Calculated properties

formula & symmetry & case & theory & remark & result \\
\hline
2H-WS2 & P63/mmc & vacancy of S next to interstitial H, 2H polytype, at the measured lattice, charge +1, C3v symmetry, local vibrational mode: the highest of 2 & RPBE & - & wave number within the harmonic approximation 1084 1/cm \\
elementary step Ru(CH₃)F₄* + * → RuF₄* + CH₃* on Al-terminated RuAl(100) & - & - & r2SCAN+rVV10//rev-vdW-DF2 & the same calculation in rev-vdW-DF2 missed its lab check; further bonds break past the saddle & activation energy from the adsorbed reactant 2.62 eV \\
single V atom on free-standing graphene with a one-ring six-atom hole & - & - & r2SCAN+rVV10 & not checked against measurements; the atom falls into the opening, which then holds it; leaving the opening costs more & through-sheet diffusion barrier from where the atom lands 0.00 eV \\
tetragonal (P42/nmc) ZrO2 with Mn on 3.12% of the cation sites and compensating vacancies on 1.56% of the O sites & - & stress-free, one quasi-random Zr31MnO63 cell & r2SCAN+rVV10 & - & mean Z* of Mn 2.55 e; mean Z* of Zr 5.42 e; mean Z* of O -2.71 e \\